| Crystal | Space group | Case | Functional | Result | experimental value |
|---|---|---|---|---|---|
| tetragonal BeSiB2 | I41/amd, tetragonal | (116) face | DFT (r2SCAN) | E_surf 1.49 J/m2 | - |
| Ti9O17 | C2/m | - | DFT (r2SCAN) | mass per unit volume 3.95 g/cm³; energy relative to competing phases 34 meV/atom; cohesive energy 6.75 eV/atom; total density of states (TDOS) at EF 0.13 per eV per atom | - |
| tetragonal V3Re4Al | I4/mmm, tetragonal | (314) face | DFT (r2SCAN) | E_surf 3.40 J/m2 | - |
| tetragonal K2ZnSiSe4 | I-42m, tetragonal | - | r2SCAN+rVV10 | ΔEf -1.05 eV/atom | - |
| rhombohedral LiZn2PSe | R3m, rhombohedral | - | r2SCAN+rVV10 | atomic volume 18.2 Å³/atom | - |
| HfGa2Al | P4/mmm | (212) surface | DFT (r2SCAN) | work function φ 4.17 eV | - |
| BaThW4Si4C2 | P4/mmm | - | DFT (r2SCAN) | shear modulus G 112 GPa; elastic modulus (E) 271 GPa | - |
| triclinic Ag7ZnMnIn7Te12Se4 | P1, triclinic | - | r2SCAN+rVV10 | maximum magnetic moment on an individual atom 4.29 Bohr magnetons; net magnetization 0.00 T; E(lowest non-FM order) − E(FM) -4 meV per magnetic atom | - |
| monoclinic Ag3As2O7 | P21/c, monoclinic | (010) face | DFT (r2SCAN) | E_surf 0.29 J/m2 | - |
| tetragonal RbTlPdI4 | P4/mmm, tetragonal | - | vdW-DF-cx | mass per unit volume 5.17 g/cm³; energy relative to competing phases 34 meV/atom | - |
| cubic SnSe2 | Fd-3m, cubic | - | hybrid DFT (HSE06) | theoretical min. direct gap 1.16 eV | SnSe2 (CdI2 type (C6), P-3m1): smallest direct gap 1.62 eV (direct transition, optical absorption) |
| tetragonal Y2ScSi2 | P4/mbm, tetragonal | - | DFT (r2SCAN) | theoretical bandgap energy 0.00 eV | - |